First-principles data

r²SCAN + transition-state theory gives H interstitial in amorphous In-Ga-Zn-O (In:Ga:Zn = 1:4:1) (simulation cell of 174 atoms, sample ID 7) (remark: a learned potential made the glass; not checked against measurements) a H/D isotope effect on diffusivity (D_H/D_D) at 100 °C of 1.3, a H/D isotope effect on diffusivity (D_H/D_D) at 200 °C of 1.3, a H/D isotope effect on diffusivity (D_H/D_D) at 300 °C of 1.3 and a H/D isotope effect on diffusivity (D_H/D_D) at 400 °C of 1.3.
r²SCAN + transition-state theory gives interstitial H in amorphous In-Sn oxide (In:Sn = 5:1) (155-atom sample no. 6) (remark: a learned potential made the glass; not checked against measurements) a H/D isotope effect on diffusivity (D_H/D_D) at 100 °C of 2.5, a H/D isotope effect on diffusivity (D_H/D_D) at 200 °C of 2.0, a H/D isotope effect on diffusivity (D_H/D_D) at 300 °C of 1.7 and a H/D isotope effect on diffusivity (D_H/D_D) at 400 °C of 1.5.
r²SCAN + transition-state theory gives H interstitial in amorphous In-Ga-Zn-O (In:Ga:Zn = 4:1:1) (simulation cell of 174 atoms, sample ID 7) (remark: a learned potential made the glass; not checked against measurements) a H/D isotope effect on diffusivity (D_H/D_D) at 100 °C of 2.6.